PBEsol predicts that ordered Mo₀.₇₅W₀.₂₅N (P6̄m2) (-0.8% [112̄0] uniaxial strain) (remark: without LO-TO splitting) has a top optical phonon of 602 cm-1.
PBEsol gives Ru₂VSi (Fm3̄m) (at 7.5 GPa) (remark: not the ground state; without LO-TO splitting) a top optical phonon of 320 cm-1.
SevenNet-l3i5 (machine-learned potential) predicts that Mn₃Nb₂Ti (P4/mmm) (-1% [100] uniaxial strain) (remark: without LO-TO splitting) has a top optical phonon of 295 cm-1.
r2SCAN+D4 predicts that monoclinic gallia (remark: without LO-TO splitting) has a top optical phonon of 770 cm-1. Measurements on it find a highest zone-centre phonon of 766.7 cm⁻¹ (β, 298 K, Ag(10), highest Raman-active mode).
r2SCAN gives Al₂Ga₂N₃Sb (C2) (remark: without LO-TO splitting) a top optical phonon of 624 cm-1.
PBEsol gives GaPd₅Y (P4/mmm) (remark: without LO-TO splitting) a top optical phonon of 243 cm-1.
PET-OMAD-S (machine-learned potential) predicts that Cd₆S₃SeTe₂ (P3m1) (remark: without LO-TO splitting) has a top optical phonon of 287 cm-1.
PBEsol gives BiCdEuK₂Sb (I2₁2₁2₁) (remark: without LO-TO splitting) a top optical phonon of 143 cm-1.
PBEsol gives InNiPtHf (F4̄3m) (remark: without LO-TO splitting) a top optical phonon of 162 cm-1.
HSE06 gives CrB-type yttrium monosilicide (remark: without LO-TO splitting) a top optical phonon of 347 cm-1.
PBEsol gives ordered Sr₀.₅Ca₀.₅HfN₂ (P4mm) (+0.8% isotropic strain within the (001) plane) (remark: without LO-TO splitting) a top optical phonon of 748 cm-1.
HSE06 gives AuCrHf₂C (P4/mmm) (at 4 GPa) (remark: without LO-TO splitting) a top optical phonon of 803 cm-1.
PET-OMat-S+D3(BJ) (machine-learned potential) predicts that diarsenic trisulfide (As₂S₃) (Pnma) (remark: without LO-TO splitting) has a top optical phonon of 387 cm-1.
PBEsol predicts that ZnLuPO (R3̄m) (-0.8% [11̄00] uniaxial strain) (remark: without LO-TO splitting) has a top optical phonon of 479 cm-1.
HSE06 gives scandium monotelluride (ScTe) (P6₃/mmc) (remark: without LO-TO splitting) a top optical phonon of 225 cm-1.
PBEsol gives SnCdCu₂SSe₃ (Cm) (+3% [010] uniaxial strain, lateral dimensions fixed) (remark: without LO-TO splitting) a top optical phonon of 295 cm-1.